Computed values

Within GGA-PBEsol, Fe<sub>2</sub>Co<sub>2</sub>Ge [R-3m] is found to have a magnetic moment of 1.47 μB per atom.